DFT results

According to PBEsol on HSE06 geometries, an N vacancy (charge -1; 6.0 Å into the GaN from the interface at the N face (000-1) of GaN; nearest its centre are Ga at 1.8 Å, Ga at 1.8 Å and Ga at 1.8 Å) in a stack of Si3N4 on polar-face GaN (remark: atoms' shifts narrowly missed their lab check; one small model of the interface) has an initial-state contribution to the defect-induced N 1s binding-energy shift ΔEB of an individual atom 3.3 Å from the defect center (algebraically lower of 2 distinct shifts at that distance) of -0.68 eV and a defect-induced initial-state N 1s binding-energy shift averaged over 3 atoms 3.3 Å from the defect center (higher-valued of 2 site types at that distance) of -0.51 eV.
At the PBEsol on r²SCAN geometries level, an O vacancy (2.2 Å into the amorphous HfO2 from the electrode's outer plane; nearest its centre are N at 0.1 Å, Hf at 1.9 Å and Hf at 2.1 Å) in a stack of metal-insulator-metal stack (amorphous HfO2, TiN(001) electrodes) (remark: atoms' shifts narrowly missed their lab check; one small model of the interface; the stack has a lower, rebuilt form; includes a wider rearrangement of the stack; atoms move off their sites) shows an initial-state N 1s BE with the defect minus that without it, for one atom 0.1 Å from the defect center of -0.80 eV, an initial-state Hf 4f BE with the defect minus that without it, for one atom 1.9 Å from the defect center of -0.49 eV, an initial-state Hf 4f BE with the defect minus that without it, for one atom 2.1 Å from the defect center of -0.31 eV, an initial-state Ti 2p BE with the defect minus that without it, for one atom 2.2 Å from the defect center of -0.22 eV, an initial-state Hf 4f BE with the defect minus that without it, for one atom 2.2 Å from the defect center of -0.42 eV and an initial-state O 1s BE with the defect minus that without it, for one atom 2.5 Å from the defect center of 0.02 eV.